{"formula": "tetragonal Hf2Ag", "sg": "I4/mmm", "case": "(1 0 0)-oriented surface, 8.0 Å film", "xc": "PBEsol", "remark": "doubtful: it includes the strain energy of another functional's geometry", "γ_surf [J/m²]": 2.12}
{"formula": "orthorhombic LaTaN2F2", "sg": "Cmc21", "xc": "SevenNet-l3i5 (machine-learned potential)", "formation energy from the elements [eV/atom]": -2.22}
{"formula": "rhombohedral Zn2AsBr", "sg": "R3m", "case": "(11-20)-oriented surface, 6.1 Å film", "xc": "PBEsol+D3(BJ)", "E_vac − E_VBM [eV]": 5.22}
{"formula": "orthorhombic Sn2AsBr", "sg": "Pmn21", "case": "two-dimensional crystal, 2 layers", "xc": "LDA", "E_vac − E_CBM [eV]": 4.97}
{"formula": "Sn2SeS3", "case": "neutral sulfur vacancy defect (Vac_S) in a sheet, 36-atom cell, from the pure elements", "xc": "LDA", "remark": "doubtful: it includes the strain energy of another functional's geometry", "energy of formation [eV]": 1.84}
{"formula": "monoclinic In3AlGa2Se6", "sg": "Cm", "xc": "MACE-MPA-0+D3(BJ) (machine-learned potential)", "remark": "doubtful: it relaxed to a cell whose proportions differ from the given one's by over 8%", "VRH shear modulus G [GPa]": 12.14, "Hill-averaged Young's modulus [GPa]": 30.94, "maximum phonon frequency at Γ (simulation cell) [1/cm]": 311.1, "formation energy referenced to the Cm phases of InGaSe2 and InAlSe2 [meV per atom]": -4.252, "Voigt-Reuss-Hill Poisson ratio ν_VRH": 0.274}
{"formula": "monoclinic Ti3TaSi8", "sg": "Cm", "xc": "r2SCAN", "electronic DOS in a window of about ±0.4 eV centered on the Fermi energy [states/eV per atom]": 0.312}
{"formula": "BNbO4", "sg": "I41/amd", "xc": "GW (G₀W₀@PBE)", "computed E_gap [eV]": 3.95}